At the LAK level, Mo2B (space group P-31m) (on the lattice of Mo2C) shows an average DOS within approximately ±0.2 eV of the Fermi level of 0.446 states/eV per atom.
At the WC level, Al<sub>2</sub>MoO<sub>6</sub> (space group P-31m) shows a computed VBM–CBM gap of 1.5 eV.
At the HISS level, NbAuAl (space group P6<sub>3</sub>/mmc) shows an average DOS within approximately ±0.2 eV of the Fermi level of 0.392 states/eV per atom.
According to DFT-PBEsol, CuGaSeS (space group P-4) has a directionally averaged hole effective mass (harmonic mean) of 0.250 m_0.
According to DFT-HSE06, WPbO4 (space group P213) has a computed VBM–CBM gap of 5.7 eV. In the lab, WPbO4 (scheelite, I41/a) shows a band gap of 3.9 eV.
According to DFT-HSE06, Au<sub>3</sub>Pd<sub>4</sub> (space group I4/mmm) has an E<sub>form</sub> of -0.1 eV per atom.
According to DFT-r2SCAN, VCo (space group P4/nmm) has a D<sub>calc</sub> of 7.595 g/cm³, a ⟨d<sub>NN</sub>⟩ of 2.440 angstrom, a length of lattice vector a of 2.890 angstrom, a unit-cell parameter c of 5.752 angstrom and an average distance from the Co site to its 14 nearest neighbors of 2.655 angstrom.
At the rev-vdW-DF2 level, CuAl<sub>2</sub>Se<sub>4</sub> (space group R-3m) (remark: doubtful) shows an average DOS within approximately ±0.2 eV of the Fermi level of 0.329 states/eV per atom.
At the MACE-MPA-0 (machine-learned potential) level, NaInAs (space group C2/m) shows a volume of 28 Å3/atom.
At the DFT-PBEsol level, Sc<sub>3</sub>Zr<sub>3</sub>MnSb<sub>2</sub> (space group P-62m) shows a magnetic moment of 0.1 μB/atom.
At the RS-DDH level, Cs<sub>2</sub>SnIClBr<sub>2</sub> (space group Pm) shows a computed smallest valence-to-conduction band gap at the same k-point of 2.370 eV.
At the DFT-HSE06 level, Pb<sub>2</sub>CSn (space group Ama2) (remark: doubtful: it includes the strain energy of another functional's geometry) shows an E<sub>form</sub> of 0.8 eV per atom.
At the DFT-HSE06 level, Pb<sub>2</sub>FeNbO<sub>6</sub> (space group Fm-3m) (remark: not the ground state) shows a maximum local spin moment of 4.243 Bohr magnetons. As measured, PbFe0.5Nb0.5O3 (alloy, rhombohedral perovskite, R3) has an ordered moment of 0.8 μB (polycrystal, for Fe, 77 K, neutron diffraction).
According to PBEsol+DMFT, FeIr<sub>3</sub>Ga<sub>4</sub> (space group Im-3m) has a largest persistent d-electron local moment in the paramagnet of 0.214 Bohr magnetons, a largest unscreened (instantaneous) d-shell local moment of 1.705 Bohr magnetons and a quasiparticle mass enhancement of 1.202.
At the SevenNet-0 (machine-learned potential) level, PdPt<sub>2</sub>Al<sub>4</sub> (space group C2/m) shows an E<sub>form</sub> of -0.8 eV per atom.
At the DFT (LDA) level, a nanosheet of ordered SnSe<sub>0.75</sub>Te<sub>0.25</sub> (biaxially strained in plane by +0.75%) shows a conduction band minimum below the vacuum level of 3.7 eV.
According to AM05, Mg<sub>3</sub>Zn<sub>3</sub>Se<sub>5</sub>Te (space group P3m1) has a computed VBM–CBM gap of 0.8 eV.
At the DFT-PBEsol level, B31 NiSi (shear strain of +6.75% between the [001] and [010] directions) shows an average DOS within approximately ±0.2 eV of the Fermi level of 0.288 states/eV per atom, a total energy per atom referenced to zero strain of 19.41 meV atom⁻¹ and a shearing stress (τ) of 7.509 GPa.
According to rVV10+U, YUO<sub>4</sub> (space group P4/mmm) has a maximum local spin moment of 1.194 Bohr magnetons.
At the DFT (LDA) level, VSn (space group P2<sub>1</sub>3) shows an E<sub>form</sub> of 0.1 eV per atom.
At the DFT-PBEsol level, FeAuAs<sub>4</sub> (space group P2/m) shows an E<sub>form</sub> of -0.2 eV per atom.
At the DFT-r2SCAN level, K<sub>2</sub>TeCl<sub>4</sub>I<sub>2</sub> (space group I4/mmm) shows a directionally averaged hole effective mass (harmonic mean) of 0.940 m_0.
At the PET-OMat-S (machine-learned potential) level, HfRh<sub>5</sub>Ni<sub>2</sub> (space group I4/mmm) shows a volume of 14 Å3/atom.
According to DFT-r2SCAN, Mg6BiSbN (space group F-43m) (+2% biaxial strain in the (001) plane) has a volume of 20 Å3/atom.